DFT results

Formula  Case  Theory  Remark  Result
gas-phase dissociation Si(OMe)4 → Si(OMe)3 + OCH3  -  CCSD(T)//ωB97X-D3(BJ)  not checked against measurements  0 K bond dissociation energy 5.42 eV
pristine p(2×2)-reconstructed Si(100) with buckled dimers  surface Si atom (bonded to 3 Si, and to C of the adsorbate; 0.2 Å below the adsorbate-free surface's top heavy atom) beside reacted AlMe2Cl (split into CH3AlCl (on Si) and CH3 (on Si)), adsorbed at an areal density of 0.85/nm²  HSE06 ΔSCF on r2SCAN+rVV10 geometries  its lab check passed, but had no case like this; other products may be lower  Si 2p3/2 binding energy (referenced to the vacuum level of the adsorbate-free surface, calibrated to one measured line) 104.50 eV; silicon 2p3/2 core-electron binding energy shift (ΔCEBE) from the same level in the substrate 0.20 eV
amorphous Ta2O5 between TiN(001) electrodes with 5.2 more O per nm²  O atom (bonded to 2 Ta at 1.81 to 2.03 Å with an angle of 132°; 3.7 Å into the amorphous Ta2O5 from the electrode's outer plane) in a stack  LAK ΔSCF on r2SCAN geometries  atoms' shifts narrowly missed their lab check; one small model of the interface; the shift's zero is unsure by a few tenths of an eV  O 1s BE shift (reference: mean peak position in amorphous Ta2O5, 3–5.5 Å from the metal) -0.51 eV
intermediate for Ga-N bond breaking in aqueous HF etching of GaN (cluster model Ga(OH)2(H2O)-NH2)  3 further explicit waters, etchant at 1 mol/L, a path on which the metal first binds the new group; at this point: with the bond whole and a new group other than water on the metal  B3LYP-D4/C-PCM  -  gallium–nitrogen separation along the bond to the leaving group 1.984 Å; Ga-F bond length (entering group) 1.829 Å; ∠(new ligand–central atom–leaving group) 104 deg
aqueous conversion of [Cu(C6H5O7)(H2O)]²⁻ (roughly tetrahedral, singlet, ligand bound by 1 alcohol OH and 2 carboxyl O, protonated at coordinated alcohol O) to [Cu(C6H5O7)(H2O)2]²⁻ (tetrahedral, singlet, ligand bound by 1 alcohol OH and 1 carboxyl O, protonated at coordinated alcohol O)  balanced by liquid water; ligand, in any protonation state: citrate  ωB97M-V/SMD//B3LYP-D4 with no outer waters  not checked against measurements  ΔG°(25 °C) 10.1 kJ/mol
amorphous InGaZnO4 generated with a cooling rate of 270 K/ps  In atom (bonded to 6 O; 3.42 Å from the defect) at interstitial H (charge -1; as H on metal; nearest metals Zn at 1.7 Å, In at 1.8 Å, Zn at 2.9 Å, Ga at 3.2 Å and In at 3.4 Å)  DFT (r2SCAN)  such values missed their lab check, which had only other elements; a learned potential made the glass; usually not the lowest form at this charge; includes a lasting rearrangement of the glass  ¹¹⁵In quadrupolar coupling constant C_Q -183 MHz; quadrupolar asymmetry parameter ηQ 0.66
diffusion of the Si vacancy along the (114)[1-10] symmetric tilt grain boundary in C11b MoSi2  -  DFT-PBEsol  not checked against measurements  segregation energy relative to the same defect in bulk MoSi2 (negative = favourable) -2.55 eV
unsupported 8-cation-layer (011) slab cleaved from ferroelectric o-HfO2 (Pca21)  polar c axis, 1×2 supercell, 1 F⁻ adsorbed on the positive surface and as many O replaced by F on the negative surface per 74 Å² cell  one-shot HSE06 on r2SCAN+rVV10 orbitals and geometries  not checked against measurements; the k-mesh can miss a band edge  IE (positive polar face) 7.57 eV; ionisation energy I of the surface with negative bound charge 7.96 eV; electron affinity E_vac − EC on the side with positive bound polarization charge 2.41 eV; P− surface electron affinity 2.80 eV; calculated band gap Eg (counting any surface states) 5.2 eV
prereaction complex for the ligand exchange RuF5(g) + Al(CH3)3(g) → Ru(CH3)F4(g) + Al(CH3)2F(g)  multiplicity = 4  ωB97X-D3(BJ)  -  S_rel (298 K, 1 bar, separated reactants as zero) -138.8 J/(mol K); Σq_Hirshfeld (atoms of reactant 1) -0.40 e; sum of atomic spin populations over the first reactant 2.01
vacancy-compensated Lu-doped ZrO2 (monoclinic, P21/c) with 6.25% Lu on cation sites and 1.56% vacancies on O sites  in-plane cell vectors of the polar phase's (001) plane scaled by +2% biaxial strain, own orientation of lowest energy, one special quasi-random Zr30Lu2O63 cell  HSE06 on r2SCAN+rVV10 geometries  not checked against measurements  calculated band gap Eg (counting any defect levels) 5.0 eV
Ga2O3 in non-crystalline form  from 5 simulation cells, each containing 105 atoms  PBE0-D3(BJ) on r2SCAN+rVV10 geometries  a learned potential made the glass  calculated median separation of the highest occupied and lowest unoccupied states at Γ, including tail states 4.38 eV
[TeO(C6H4O2)(OH)3]- in aqueous media  octahedral, singlet, ligand bound by 2 phenolic O; ligand, in any protonation state: catecholate  B3LYP-D4/C-PCM with 12 explicit outer waters  -  mean bond length from Te to the ligand's phenolic O 2.050 Å; mean Te=O distance 1.869 Å; average Te–OH bond length 1.971 Å; no. of H-bonds donated to outer H₂O 3; number of H-bonds accepted by the solute from the outer waters 8